Computed values

Crystal; System; Functional; Remark; Result
CH₂C(O)CHCCH* → CH₂C(O)CHCC* + H* on the Sc/Si-terminated ScSi(010) surface (lattice constants c < a < b); -; optB88-vdW//rev-vdW-DF2; not checked against measurements; reaction energy with each species adsorbed separately 0.14 eV
CH₃C(CH)NC(CH₃)(O)NC(CH₂)CH₂* fragmentation step giving CH₃C(CH)NC(CH₃)O* + CH₂C(CH₂)N* on an Cu(111) slab; -; optB88-vdW//rev-vdW-DF2; not checked against measurements; reaction energy with each species adsorbed separately -0.37 eV
(0001) surface of wurtzite CoO bearing 5.7 bridging OH groups per square nanometre, representing cobalt native oxide; reaction O-H* + Hf(NEtMe)4 → O-Hf(NEtMe)3* + HNEtMe (Hf(NEtMe)4 = tetrakis(ethylmethylamido)hafnium), A = 1.40 nm² per cell; optB88-vdW//r2SCAN+rVV10; "not checked against measurements; this method nearly closes the oxide's gap"; "final-state energy with products adsorbed, relative to reactants at infinite separation -3.16 eV; reaction energy from the separated reactants to the separated products -2.41 eV; energy cost of desorbing the volatile by-product 0.75 eV"
CCHCHCC(C)O* fragmentation step giving CCHCHC* + CCO* on an Ir(111) slab; -; optB88-vdW//rev-vdW-DF2; not checked against measurements; reaction energy with each species adsorbed separately -0.40 eV
a-SiO₂ (4.1 OH/nm²); "reaction O-H* + Ru(EtCp)(dmpd) → O-Ru(EtCp)* + Hdmpd (Ru(EtCp)(dmpd) = (2,4-dimethylpentadienyl)(ethylcyclopentadienyl)ruthenium) at a full inhibitor layer of (dimethylamino)trimethylsilane (bound by SiMe3(NMe2) + H* → SiC3H9* + C2H7N; 2.8 per nm²), A = 1.45 nm² per cell"; ωB97M-V//r2SCAN+rVV10; "not checked against measurements; one patch of a glass that a learned potential made; the slab has a lower form"; "final-state energy with products adsorbed, relative to reactants at infinite separation 1.32 eV; reaction energy from the separated reactants to the separated products 1.16 eV"
surface decomposition of SiHF₃* to SiHF₂* + F* on the Si termination of TaSi₂(10-12); -; rev-vdW-DF2; not checked against measurements; reaction energy with each species adsorbed separately -0.19 eV
clean (110) surface of tungsten; reaction MoO2(acac)2 → MoO(acac)2* + O* (MoO2(acac)2 = bis(acetylacetonato)dioxomolybdenum), A = 1.48 nm² per cell; optB88-vdW//r2SCAN+rVV10; "not checked against measurements; a structure isn't fully relaxed; other bonds change too"; energy change from isolated reactants to adsorbed products, surface annealed -6.03 eV
F atom transfer from adsorbed CH₃F to the Si-terminated (112) surface of tetragonal MoSi₂, leaving CH₃*; -; r2SCAN+rVV10//rev-vdW-DF2; not checked against measurements; reaction energy with each species adsorbed separately -3.28 eV
*CH₂CHCH → *C₂H₂ + *CH₂ on the Si-terminated (111) facet of CoSi₂; -; RPBE//rev-vdW-DF2; not checked against measurements; reaction energy with each species adsorbed separately 0.08 eV
cyclo[C(CC)CHCHCCHCH]_ads → cyclo[C(CC)CCHCCHCH]_ads + H_ads at the ruthenium (10-11) surface; -; r2SCAN+rVV10//rev-vdW-DF2; not checked against measurements; reaction energy with each species adsorbed separately 0.06 eV
SiBrCl₂* dissociation into SiBrCl* and Cl* on the Si-terminated C49-TiSi₂(021) surface (a < c < b); -; optB88-vdW//rev-vdW-DF2; not checked against measurements; reaction energy with each species adsorbed separately -0.53 eV
Si(001)-2×1:H (otherwise fully H-covered) at −3.0% in-plane strain; "reaction Cl* + H* → HCl(g) (recombinative desorption; both atoms leave one Si atom) with both atoms from the first of two neighbouring top atoms that aren't dimerised (SiH-Cl and SiH-H), A = 2.22 nm² per surface cell"; RPBE//r2SCAN+rVV10; not checked against measurements; "ΔE_rxn (separated products) 1.69 eV; ΔEr to the adsorbed product state, prior to desorption 1.67 eV; energy needed to release the adsorbed product into the gas phase 0.03 eV"
the reaction Rh(CH2CHCH2)(CO)2* → Rh(CH2CHCH)(CO)2* + H* on Rh(211); -; rev-vdW-DF2; this method puts whole depositions too far uphill; reaction energy with each species adsorbed separately -0.11 eV
reaction Al(hfac)I2* → AlI2* + hfac* on Al-terminated θ-CuAl2(001); hfac: hexafluoroacetylacetonate; optB88-vdW//rev-vdW-DF2; "this method puts whole depositions too far uphill; an adsorbate has partly split; the surface itself rearranges"; reaction energy with each species adsorbed separately -0.26 eV
the reaction Ti(C2H5)(CH3)Cl2* + H* → Ti(CH3)Cl2* + C2H6* on Al-terminated Al3Ti(110); -; rev-vdW-DF2; this method puts whole depositions too far uphill; reaction energy with each species adsorbed separately -0.24 eV
SiHOC(CH₃)(CHC(CH₃)(O))* → SiOC(CH₃)(CHC(CH₃)(O))* + H* on the Si-terminated IrSi(011) surface (b < a < c); -; optB88-vdW//rev-vdW-DF2; not checked against measurements; reaction energy with each species adsorbed separately 0.51 eV
reaction between adsorbed Pt(CH₃)₂(CO)₂ and one hydrogen adatom yielding surface-bound Pt(CH₃)(CO)₂ and CH₄ on the Si-terminated (011) face of PtSi (axes chosen so that b < a < c); -; r2SCAN+rVV10//rev-vdW-DF2; this method puts whole depositions too far uphill; reaction energy with each species adsorbed separately -0.22 eV
MoF₅* + SiI₃* -> MoF₄* + SiFI₃* on Si-terminated Mo₃Si (110); -; r2SCAN+rVV10//rev-vdW-DF2; "this method puts whole depositions too far uphill; a bond is so stretched that an adsorbate may be little more than its pieces"; reaction energy with each species adsorbed separately -0.63 eV
HCO* dissociation to CH* + O* at the (111) surface of nickel; -; RPBE//rev-vdW-DF2; not checked against measurements; reaction energy with each species adsorbed separately -0.38 eV
the reaction NH3* + Cl* → NH2* + HCl* on Ni-terminated δ-Ni2Si(100) (axes b < a < c); -; RPBE//rev-vdW-DF2; not checked against measurements; reaction energy with each species adsorbed separately 1.27 eV
surface reaction MoHO₂Br* + H* ⟶ MoO₂Br* + H₂* on the Mo(110) slab; -; RPBE//rev-vdW-DF2; this method puts whole depositions too far uphill; reaction energy with each species adsorbed separately 0.71 eV
the reaction Rh(CH3CH(CH2)CH3)F3* → Rh(CH3CH(CH2)CH3)F2* + F* on Al/Rh-terminated RhAl(110); -; r2SCAN+rVV10//rev-vdW-DF2; this method puts whole depositions too far uphill; reaction energy with each species adsorbed separately -0.06 eV
Cu₂O(100) with 5.6 bridging OH/nm² (model of native copper oxide); "reaction [C6H6N]* + HfCl4 → Cl* + [C6H6N]HfCl3 at a full inhibitor layer of aniline (bound by aniline + OH* → C6H6N* + H2O; 4.2 per nm²), A = 1.43 nm² per cell"; rev-vdW-DF2//r2SCAN+rVV10; "not checked against measurements; in the adsorbed product the ligand only bridges to the surface"; final-state energy with products adsorbed, relative to reactants at infinite separation 0.78 eV
the reaction Ni(dmap)* → Ni* + dmap* on Si-terminated NiSi2(111); dmap: 1-dimethylamino-2-propoxide; rev-vdW-DF2; this method puts whole depositions too far uphill; reaction energy with each species adsorbed separately 0.15 eV
*AlH(CH₃)Br → *AlHBr + *CH₃ on the Al-terminated (110) facet of Al₃Ta; -; r2SCAN+rVV10//rev-vdW-DF2; this method puts whole depositions too far uphill; reaction energy with each species adsorbed separately 0.79 eV
decomposition of adsorbed CH₃N(CH₂)CH₂ to adsorbed CH₃NCH₂ and adsorbed CH₂ on Al/Sc-terminated Al₃Sc(111); -; r2SCAN+rVV10//rev-vdW-DF2; not checked against measurements; reaction energy with each species adsorbed separately -0.99 eV
a-HfO₂ (6.7 OH/nm²); "reaction [C4H10O3P]* + Ru(tmm)(CO)3 → [C4H10O3P]Ru(tmm)(CO)2* + CO (Ru(tmm)(CO)3 = tricarbonyl(trimethylenemethane)ruthenium) at a full inhibitor layer of butylphosphonic acid (bound by BuPO3H2 + OH* → PC4H10O3* + H2O; 3.3 per nm²), less one molecule per cell,, A = 1.19 nm² per cell"; optB88-vdW//r2SCAN+rVV10; "not checked against measurements; one patch of a glass that a learned potential made; the separated products may be too high"; reaction energy from the separated reactants to the separated products 0.60 eV
clean (010) facet of β-Ga₂O₃; ligand transfer O* + Hhfac → O-H* + hfac*, which hands hfac to a top Ga atom (originally bonded to 3 O), surface area of 1.37 nm² per cell; rev-vdW-DF2//r2SCAN+rVV10; "not checked against measurements; the surface is metastable, as it has a lower form"; "ΔE_rxn (separated reactants → product) -2.51 eV; reaction energy (from the separated reactants to the product, in the surface's lowest form found) -2.60 eV"
otherwise hydrogen-passivated Si(001)(2×1) with one phosphorus atom incorporated as the first atom's intradimer neighbour; reaction Cl* + H* → HCl(g) (recombinative desorption) at neighbouring atoms of two dimers in one row (Si-Cl and Si-H), no H bonded to P, surface unit cell of 2.36 nm²; rev-vdW-DF2//r2SCAN+rVV10; not checked against measurements; ΔE_rxn (separated products) 3.14 eV
amorphous WO₃ with 4.1 × 10¹⁴ OH/cm² (model of W native oxide); reaction Ru(tmm)(CO)3 → Ru(tmm)(CO)2* + CO (Ru(tmm)(CO)3 = tricarbonyl(trimethylenemethane)ruthenium), A = 1.46 nm² per cell; HSE06-D3(BJ)//r2SCAN+rVV10; "not checked against measurements; one patch of a glass that a learned potential made"; "final-state energy with products adsorbed, relative to reactants at infinite separation 0.68 eV; reaction energy from the separated reactants to the separated products 0.79 eV; energy cost of desorbing the volatile by-product 0.11 eV"
a-TiO₂ (4.1 OH/nm²); "reaction MoCl5 → MoCl4* + Cl* at a full inhibitor layer of acetylacetone (enol) (bound by Hacac + OH* → C5H7O2* + H2O; 2.0 per nm²), less one molecule per cell,, A = 1.46 nm² per cell"; HSE06-D3(BJ)//r2SCAN+rVV10; "not checked against measurements; one patch of a glass that a learned potential made"; final-state energy with products adsorbed, relative to reactants at infinite separation -1.76 eV
reaction SiI* → I* + Si* on Ru/Si-terminated CsCl-type RuSi(110); -; rev-vdW-DF2; not checked against measurements; reaction energy with each species adsorbed separately -0.08 eV